DFT results

Formula & Symmetry & System & Method & Remark & Result \\
\hline
sphalerite-type AlN with Yb occupying 4.17% of the cation sublattice & - & cell and ions relaxed to zero stress, single Al₄₆Yb₂N₄₈ SQS cell & r2SCAN+rVV10 & - & ECN of Al 4.0; average bond length l_av of Al 1.895 Å; ECN of Yb 4.0; average bond length l_av of Yb 2.138 Å; ECN of N 3.9; average bond length l_av of N 1.899 Å \\
copper & Fm3̄m, #225 & pair of substitutional Cl and S atoms on the Cu sublattice, supercell with 108 lattice sites & r2SCAN meta-GGA & not checked against measurements; the two sharing one site, which wasn't tried, may be lower; the interaction reaches far, so further shells and periodic images may matter; only an order of magnitude, with no vibrational entropy & base-10 logarithm of the mass-action constant for pair formation at 100 °C (dilute solution, concentrations per host atom) 7.8; base-10 logarithm of the mass-action constant for pair formation at 400 °C (dilute solution, concentrations per host atom) 4.8 \\
gaseous WF2(NH2) & - & name: amidodifluorotungsten & ωB97M-V//ωB97X-D3(BJ) & a ground state's spin is unsure & lowest-energy spin multiplicity 2 \\
the reaction Ru(dmbd)* → Ru(CH3C(CH)C(CH2)CH3)* + H* on Ru(0001) & - & dmbd: 2,3-dimethylbutadiene & r2SCAN+rVV10//rev-vdW-DF2 & the same calculation in rev-vdW-DF2 missed its lab check & E_a from the adsorbed reactant 0.29 eV \\
bare (100) face of TiN & - & reaction [C2H6N]* + Ru(EtCp)(dmpd) → dmpd* + [C2H6N]Ru(EtCp)* (Ru(EtCp)(dmpd) = (2,4-dimethylpentadienyl)(ethylcyclopentadienyl)ruthenium) at a full inhibitor layer of bis(dimethylamino)dimethylsilane (bound by SiMe2(NMe2)2 → SiC4H12N* + C2H6N*; 1.1 per nm²), less one molecule per cell,, cell footprint 1.78 nm² & rev-vdW-DF2//r2SCAN+rVV10 & not checked against measurements; a structure isn't fully relaxed; from a constrained structure, not a true saddle; its electronic state is in doubt & E_TS − E(separated reactants) 2.98 eV; surface reaction barrier starting from the adsorbed state 3.97 eV \\
CHCHCHC(CH)CHC adsorbed on Rh(111) already carrying 4.0 CO adsorbates per square nanometre & - & 1.01 nm² of surface per periodic cell & optB88-vdW//rev-vdW-DF2 & the same calculation in rev-vdW-DF2 missed its lab check on clean surfaces & formation energy with CH₄(g) and H₂(g) as reference states 6.74 eV; change in adsorption energy relative to the clean surface (positive = weaker binding) -0.13 eV \\
an O vacancy with added Cl near the interface of amorphous HfO2 on amorphous In2O3 & - & 5.4 Å into the amorphous HfO2 from interface 1 & r2SCAN meta-GGA & one site in one model; a nearby site is lower; a lower state of another sort isn't counted; a lower structure may be missing; not checked against measurements & passivation energy with respect to molecular Cl₂ for E_F at midgap of amorphous In₂O₃ (exothermic < 0) -1.25 eV; passivation reaction energy with HCl as source and 1/2 H₂ as by-product, E_F at mid-gap of amorphous In₂O₃ (negative if exothermic) -0.28 eV \\
amorphous Si3N4 with 4.3 NH2 and 4.3 NH per nm², carrying the product of N-H* + Ru(C6H6)(chd) → N-Ru(C6H6)(chd·H)* & - & reaction Ru(C6H6)(chd·H)* + H2 → Ru(chd·H)(H2)* + C6H6 (with the co-reactant's H-H bond parted), 1.16 nm² slab cell, gas phase at 10 Pa & transition-state theory on rev-vdW-DF2//r2SCAN+rVV10 & not checked against measurements; a lower path may exist; its edge-sharing tetrahedra may be unusually reactive; one patch of a glass that a learned potential made; the precursor's own reaction is doubtful; the slab has a lower form & log10 of the site-normalised net rate (s⁻¹) at 150 °C, parallel reactions not considered -1.9; log10 of the site-normalised net rate (s⁻¹) at 250 °C, parallel reactions not considered -1.0; log10 of the site-normalised net rate (s⁻¹) at 350 °C, parallel reactions not considered -0.3; log10 of the site-normalised net rate (s⁻¹) at 450 °C, parallel reactions not considered 0.2 \\
gas-phase reaction [MnI2]2 → 2 MnI2 & - & - & PBE0-D3(BJ) & not checked against measurements; a ground state's spin is unsure & ΔH_diss at 298 K 145.3 kJ/mol; reaction entropy at 298 K and 1 bar 171 J/(mol K) \\
indium gallium zinc oxide & R3m, #160 & magnesium-for-gallium substitution (Mg_Ga), orientationally averaged, ordered configuration, 1×10²⁰ cm⁻³ defects in the -1 charge state, without scattering by free carriers & PBEsol (partly with r2SCAN force constants) + T-matrix and Boltzmann transport & the same calculation in r2SCAN missed its lab check on dopants that give free carriers; the defect's scattering is probably a little low; the real, disordered material conducts heat much less well & k_L (T = 300 K, boundary scattering length 20 nm) 5.21 W/(m·K); k_L (T = 300 K, boundary scattering length 100 nm) 9.34 W/(m·K); k_L (T = 300 K, boundary scattering length 1000 nm) 15.9 W/(m·K) \\
ligand redistribution Rh(CH₂CHCH₂)₃(g) + SiH₂Cl₂(g) → RhH(CH₂CHCH₂)₂(g) + SiHCl₂CH₂CHCH₂(g) & - & - & transition-state theory with Eckart tunneling on PW6B95-D3(BJ)//ωB97X-D3(BJ) & not checked against measurements; part of the path wasn't followed, so the barrier may be higher & log10 rate constant (cm3 molecule-1 s-1, 100 °C, high-P limit) -25.7; log10 rate constant (cm3 molecule-1 s-1, 200 °C, high-P limit) -23.5; log10 rate constant (cm3 molecule-1 s-1, 300 °C, high-P limit) -22.1; log10 rate constant (cm3 molecule-1 s-1, 400 °C, high-P limit) -21.1 \\
EtCOOH adsorbed on Si(100)-(2×1), with one OH and one H on each dimer, and every OH on the same side of the row & - & coverage 0.85 × 10¹⁴ cm⁻², molecular state & ωB97M-V//r2SCAN+rVV10 & not checked against measurements; at best metastable, as a reacted form is lower in r2SCAN+rVV10 & adsorption energy E_ads (negative = exothermic) -0.78 eV \\
CoSi₂(110)/wz-AlN(0001)/CoSi₂(110) stack in short circuit & - & 8 cation planes thick, fluorite-type CoSi2 strained to fit the film, abrupt single-domain model, planes counted from the interface that the polarization points away from & r2SCAN+rVV10 & not checked against measurements & Bader charge averaged over the cations in cation plane 7 2.40 e; Bader charge averaged over the cations in cation plane 8 2.28 e \\
amorphous Ga-Zn oxide (Ga:Zn = 5:1) & - & O atom (bonded to 3 Ga; to 2 Ga and 1 Zn without the defect; 3.00 Å from the defect) at interstitial H (charge -1; as H on metal; nearest metals Ga at 1.5 Å, Ga at 1.8 Å, Ga at 3.0 Å, Ga at 3.1 Å and Ga at 3.2 Å) & r2SCAN meta-GGA & not checked against measurements; a learned potential made the glass; usually not the lowest form at this charge; without the cell's charged background, about 0.2 eV higher per unit of positive charge; with the core hole its sign may differ & initial-state contribution to the O 1s binding energy shift from the average over O atoms in the defect-free film 0.11 eV; initial-state chemical shift of the O 1s XPS binding energy from the same atom's defect-free value 0.07 eV \\
Ru(EtCp)2 adsorbed on bare Co(0001) & - & coverage 0.68 per nm², intact & rev-vdW-DF2 & - & shortest C-Co bond length between adsorbate and surface 2.22 Å \\
gaseous InH2(NiPr2) & - & name: (diisopropylamido)dihydridoindium & binary-encounter-Bethe (BEB) theory on Hartree-Fock orbitals with an ωB97M-V threshold & not checked against measurements & electron-impact TICS at 50 eV 21.5 Å²; electron-impact TICS at 70 eV 22.9 Å²; electron-impact TICS at 100 eV 22.4 Å²; electron-impact TICS at 200 eV 18.0 Å²; electron-impact TICS at 500 eV 10.7 Å²; electron-impact TICS at 1000 eV 6.52 Å² \\